DFT results

PBE+D3(BJ) gives ReSSe (space group P-6m2, no. 187) a lowest q = 0 optical phonon frequency ν_opt (minus sign if imaginary) of 29.72 cm-1.
SevenNet-0+D3(BJ) (machine-learned potential) gives antimony(III) telluride (Sb2Te3) (space group R-3m, no. 166) a lowest q = 0 optical phonon frequency ν_opt (minus sign if imaginary) of 44.20 cm-1.
PET-OMat-S (machine-learned potential) gives Ti3In2Ga3 (space group P-6m2, no. 187) a lowest q = 0 optical phonon frequency ν_opt (minus sign if imaginary) of 64.72 cm-1.
PBE+D3(BJ) gives indium monotelluride (InTe) (space group P6_3/mmc, no. 194) a lowest q = 0 optical phonon frequency ν_opt (minus sign if imaginary) of 17.11 cm-1.
SevenNet-0 (machine-learned potential) gives CaTiO2Te (space group P3m1, no. 156) (+2.25% shear strain between [0001] and [1-100]) a lowest q = 0 optical phonon frequency ν_opt (minus sign if imaginary) of -66.33 cm-1.
GFN1-xTB (tight binding) predicts that Ga2AlP2As (space group P3m1, no. 156) has a lowest q = 0 optical phonon frequency ν_opt (minus sign if imaginary) of 54.47 cm-1.
MACE-MPA-0 (machine-learned potential) predicts that MnFe2Co (space group Pmmm, no. 47) has a lowest q = 0 optical phonon frequency ν_opt (minus sign if imaginary) of 127.0 cm-1.
SevenNet-l3i5+D3(BJ) (machine-learned potential) predicts that Cu2InAlO4 (space group Imm2, no. 44) has a lowest q = 0 optical phonon frequency ν_opt (minus sign if imaginary) of 42.00 cm-1.